{"compound": "Ac4SeS3Cl4", "space_group": "P-43m", "method": "HSE06", "remark": "doubtful: it includes the strain energy of another functional's geometry", "energy of mixing from AcSCl and AcSeCl in the F-43m structure [meV/atom]": 2.626}